Calculated properties

When the (20-21) surface of RbCuAu4 [P-6m2] is calculated with r2SCAN meta-GGA, the surface energy γ is 0.69 J/m².

When the (110) surface of Ba2AgScO4 [P4/mmm] is calculated with r2SCAN meta-GGA, the surface energy γ is 0.84 J/m².

We ran r2SCAN meta-GGA on a (107)-oriented surface of Zr<sub>6</sub>CuAu<sub>2</sub> [I4/mmm, no. 139] and found that its surface energy γ is 1.73 J/m².

We ran r2SCAN meta-GGA on a (0001)-oriented surface of ScAl<sub>3</sub>O<sub>6</sub> [R3, no. 146] and found that its surface energy γ is 1.74 J/m².

We ran r2SCAN+rVV10 on a (001)-oriented surface of KBi<sub>2</sub> [P4/nmm, no. 129] and found that its surface energy γ is 0.19 J/m².

We ran r2SCAN meta-GGA on a (01-11)-oriented surface of MgZrAs<sub>2</sub> [P-3m1, no. 164] and found that its surface energy γ is 0.92 J/m².

We ran GGA-PBEsol on a (10-18)-oriented surface of Sc<sub>3</sub>Hf<sub>2</sub>B<sub>4</sub>N<sub>3</sub> [P6<sub>3</sub>mc, no. 186] and found that its surface energy γ is 2.76 J/m².

We ran r2SCAN meta-GGA on a (10-14)-oriented surface of UHfC<sub>2</sub> [R-3m, no. 166] and found that its surface energy γ is 1.55 J/m².

When a (100)-oriented surface of Na<sub>16</sub>Hg<sub>3</sub>Te<sub>8</sub> [I4/mmm, no. 139] is calculated with r2SCAN+rVV10, the surface energy γ is 0.33 J/m².

We ran r2SCAN+rVV10 on a (02-21)-oriented surface of NiSnP<sub>2</sub>S<sub>6</sub> [R3, no. 146] and found that its surface energy γ is 0.25 J/m².

We ran r2SCAN+rVV10 on a (001)-oriented surface of In<sub>23</sub>MoAs<sub>7</sub>Te<sub>24</sub>Se [Cm, no. 8] and found that its surface energy γ is 0.39 J/m².

When the (10-2) surface of Cd2Be3Se4S [P21] is calculated with r2SCAN+rVV10, the surface energy γ is 0.55 J/m².

We ran r2SCAN meta-GGA on a (100)-oriented surface of cubic strontium titanate [Pm-3m, no. 221] and found that its surface energy γ is 1.19 J/m².

When a (20-21)-oriented surface of TbPdTl [P-62m, no. 189] is calculated with r2SCAN meta-GGA, the surface energy γ is 1.08 J/m².

When a (31-42)-oriented surface of TiNi<sub>3</sub>Zn<sub>4</sub> [R-3m, no. 166] (nonmagnetic calculation) is calculated with GGA-PBEsol, the surface energy γ is 1.55 J/m².

When a (201)-oriented surface of Hf<sub>2</sub>ZrTa<sub>2</sub>FeOs<sub>6</sub>Ir<sub>3</sub>Al<sub>5</sub> [P1, no. 1] (nonmagnetic calculation) is calculated with r2SCAN meta-GGA (remark: may be polar), the surface energy γ is 3.08 J/m².

When a (11-2)-oriented surface of Bi<sub>6</sub>RhThO<sub>8</sub>(NO<sub>3</sub>)<sub>8</sub> [Cm, no. 8] is calculated with r2SCAN+rVV10 (remark: perhaps lowered by a distortion), the surface energy γ is 0.36 J/m².

We ran r2SCAN meta-GGA on the (001) surface of CrMnFeAl3Si3 [C2/m] (no spin) and found that its surface energy γ is 1.68 J/m².

We ran r2SCAN meta-GGA on a (10-10)-oriented surface of Nd<sub>3</sub>BeAlS<sub>7</sub> [P6<sub>3</sub>, no. 173] (alternative slab cut) and found that its surface energy γ is 0.77 J/m².

When a (130)-oriented surface of PtRuP<sub>8</sub>F<sub>24</sub> [Cmm2, no. 35] is calculated with r2SCAN+rVV10, the surface energy γ is 0.08 J/m².

We ran r2SCAN meta-GGA on a (101)-oriented surface of Sn<sub>2</sub>Nb<sub>2</sub>O<sub>7</sub> [I-42d, no. 122] (remark: perhaps lowered by a distortion) and found that its surface energy γ is 0.62 J/m².

When the (110) surface of Mg3Zn5Pt4O16 [Cm] is calculated with r2SCAN meta-GGA, the surface energy γ is 1.58 J/m².

We ran r2SCAN meta-GGA on a (010)-oriented surface of Zr<sub>6</sub>ON<sub>2</sub> [Pnnm, no. 58] and found that its surface energy γ is 2.37 J/m².

We ran r2SCAN meta-GGA on a (311)-oriented surface of CuZnAl [F-43m, no. 216] and found that its surface energy γ is 1.09 J/m².

When a (20-23)-oriented surface of Pd<sub>2</sub>HfGa [P6<sub>3</sub>/mmc, no. 194] is calculated with GGA-PBEsol, the surface energy γ is 1.90 J/m².

When the (110) surface of NaYPd6B [F-43m] is calculated with r2SCAN meta-GGA, the surface energy γ is 1.56 J/m².

When a (11-20)-oriented surface of tungsten difluoride dioxide (WO<sub>2</sub>F<sub>2</sub>) [R3c, no. 161] is calculated with r2SCAN+rVV10, the surface energy γ is 0.47 J/m².

When a (100)-oriented surface of Ni<sub>6</sub>SnSb [P4/mmm, no. 123] (nonmagnetic calculation) is calculated with r2SCAN meta-GGA, the surface energy γ is 1.45 J/m².

We ran r2SCAN meta-GGA on the (100) surface of Pd5Cu2Si [Pbam] and found that its surface energy γ is 1.59 J/m².

When a (0001)-oriented surface of corundum-type Mg<sub>4</sub>Ta<sub>2</sub>O<sub>9</sub> is calculated with r2SCAN meta-GGA, the surface energy γ is 1.23 J/m².

We ran r2SCAN meta-GGA on a (112)-oriented surface of Zr<sub>3</sub>Pt<sub>2</sub>CuIn<sub>2</sub>Sb [Cm, no. 8] (remark: may be polar) and found that its surface energy γ is 1.81 J/m².

When a (010)-oriented surface of Ba<sub>2</sub>BiInS<sub>5</sub> [Cmc2<sub>1</sub>, no. 36] is calculated with r2SCAN+rVV10, the surface energy γ is 0.61 J/m².